Computed values

crystal; space group; case; theory; result
HfZr4O10; #87; Y_Hf center, 1 in 4; WC; "computed widest gap near the Fermi level 3.297 eV; computed gap between filled and empty levels 0.000 eV"
NbW2MoSi8; Cmmm; (010) surface, 4.0 Å film; PET-OMat-S (machine-learned potential); surface energy 2.16 J/m²